Computed values

We ran r2SCAN on Sm4Co3Ga16 (P4/mmm, No. 123) and found that its electronic density of states at the Fermi level N(EF) is 0.17 per eV per atom.